Crystal  Symmetry  Functional  Remark  Magnetic moment per atom [μB/atom]  measured
MnMoBO4  Pnma  r2SCAN+U  -  0.29  -
C3Sb4  P6/m  r2SCAN+rVV10  -  0.00  -
monoclinic Hf2PNS  No. 11  r2SCAN+rVV10  -  0.00  -
tetragonal LaMn3AlN4  No. 123  DFT-r2SCAN  -  0.00  -
TeS5  C2  r2SCAN+rVV10  -  0.00  -
rhombohedral Y3MnO6  No. 148  r2SCAN+U  -  0.40  -
rhombohedral Y4InN5  No. 166  DFT-r2SCAN  -  0.00  -
monoclinic Rb2Na2InTi4SbTe8  No. 8  DFT-r2SCAN  the magnetic order is undecided  0.23  -
tetragonal V2RuAg  No. 139  DFT-r2SCAN  -  0.00  -
cubic Na3In2  No. 213  DFT-r2SCAN  -  0.00  -
orthorhombic VNi3P3  No. 63  r2SCAN+rVV10  -  0.00  -
tetragonal Cs3MnCl5  No. 140  r2SCAN+U  the magnetic order is undecided  0.56  -
ZnO  -  r2SCAN+rVV10  -  0.00  ZnO (P63mc): saturation moment per atom = 0.0045 μB (298 K, defect-induced, 480 nm sputtered oxygen-tuned film; thicker films diamagnetic, SQUID magnetometry)
WNF  Pbam  DFT-r2SCAN  -  0.00  -
hexagonal CrRhAs  No. 189  DFT-r2SCAN  -  0.00  -
cubic Li2PtCu  No. 225  DFT-r2SCAN  -  0.00  -
monoclinic Mn2NF  No. 12  DFT-r2SCAN  -  0.00  -
cubic Ba2BiFeO6  No. 225  r2SCAN+U  -  0.00  -
Mg2Mo3O8  P63mc  r2SCAN+U  -  0.00  -
Co9B  Cmcm  DFT-r2SCAN  the magnetic order is undecided  1.63  -
Ti7Si3  P63mc  DFT-r2SCAN  the magnetic order is undecided  0.10  -
cubic Os2HfGe  No. 225  r2SCAN+rVV10  -  0.00  -
Sr2TaP2  P-421m  DFT-r2SCAN  the magnetic order is undecided  0.04  -
orthorhombic Y2Mn2O5  No. 62  DFT-HSE06  -  0.00  -